monoclinic zirconia, Sb_Zr defect, charge 0, spin 1/2, about C1 symmetry, nucleus: Zr with 7 O at 2.05 to 2.28 Å, 3.89 Å from the atom with the most spin / DD-PBE0 on HSE06 geometries (remark: this charge is never the stable one) / ⁹¹Zr quadrupole coupling constant CQ: -21.6 MHz / net unpaired spin inside the atomic Voronoi polyhedron: 0.011 electrons